With r2SCAN+rVV10, we obtain for monoclinic ordered BiI0.5Br0.5 in C2/m a total magnetic moment per atom of 0.00 μB/atom.

With DFT (r2SCAN), we obtain for MgMn2Ni3As3 in Imm2 a total magnetic moment per atom of 0.84 μB/atom.

With DFT (r2SCAN), we obtain for trigonal Ni-Zn-Al compound Ni3Zn2Al in P-3m1 a total magnetic moment per atom of 0.00 μB/atom.

With r2SCAN+rVV10, we obtain for cubic Cs2LiFe(CN)6 in Fm-3m (remark: the magnetic order is undecided) a total magnetic moment per atom of 0.06 μB/atom.

Calculations on rhombohedral AgHgCl3 (silver mercury chloride) in R3c with r2SCAN+rVV10 yield a total magnetic moment per atom of 0.00 μB/atom.

With DFT (r2SCAN), we obtain for inverse spinel MgCo2O4 in Imma a total magnetic moment per atom of 0.00 μB/atom.

With DFT (r2SCAN), we obtain for TiAlGe in I41/amd a total magnetic moment per atom of 0.00 μB/atom.

Calculations on cubic Mn-Cu-Zn-Al compound MnCuZnAl in F-43m with DFT (r2SCAN) yield a total magnetic moment per atom of 0.95 μB/atom.

Calculations on Na2CrO4 in P-3m1 with DFT (r2SCAN) yield a total magnetic moment per atom of 0.00 μB/atom.

With r2SCAN+U, we obtain for orthorhombic MnSnO4 (manganese tin oxide) in Cmmm a total magnetic moment per atom of 0.00 μB/atom.

With r2SCAN+U, we obtain for orthorhombic NiCoOF3 in Pmn21 a total magnetic moment per atom of 0.00 μB/atom.

With r2SCAN+rVV10, we obtain for monoclinic SiCCl3F3 in C2/m a total magnetic moment per atom of 0.00 μB/atom.